At the r2SCAN on r2SCAN+rVV10 geometries level, a C atom (bonded to 3 H and C) of intact adsorbed EtSH on pristine surface of amorphous InGaZnO4 (adsorbate coverage of 0.86 per nm²) (remark: one small patch, and a learned potential made the glass; at best metastable, as a reacted form is lower) shows a Q_Bader of C (ground state) of 0.04 e, a Q_Bader of C (final state, incl. core-hole charge) of -1.09 e and an adsorbate's uptake of Bader electrons in response to core ionisation (overstates the charge transfer) of 0.12.

According to r2SCAN on r2SCAN+rVV10 geometries, a C atom (in C2H5S; bonded to 3 H and C) of reacted EtSH (split into C2H5S (on Si) and H (on O)) on dehydrated a-SiO2 (strained, exposed Si sites, 1.4 free OH nm⁻²) (adsorbate coverage of 0.69 per nm²) (remark: one small patch, and a learned potential made the glass; the surface is metastable, as it has a lower form; other products may be lower) has a Q_Bader of C (ground state) of 0.02 e, a Q_Bader of C (final state, incl. core-hole charge) of -1.09 e and an adsorbate's uptake of Bader electrons in response to core ionisation (overstates the charge transfer) of 0.11.